We ran PBE+D3 on zinc silicon nitride in P3m1 and found that its E$_{f}$ is -0.5 eV atom⁻¹.